First-principles data

LAK on r2SCAN geometries predicts that a Zn atom (bonded to 4 O; 3.31 Å from the defect) at an O vacancy holding one H (charge -1; as H on metal; the missing O was bonded to 1 In, 1 Ga and 1 Zn; nearest metals Ga at 1.4 Å, In at 1.7 Å, Zn at 2.2 Å, Zn at 3.3 Å and In at 3.5 Å) in a-InGaZnO4 (remark: such values missed their lab check; a learned potential made the glass; metals trap two of the electrons, and in HSE06 such forms are almost never as stable as charge +1) has a quadrupole coupling C_Q of ⁶⁷Zn of 17.4 MHz.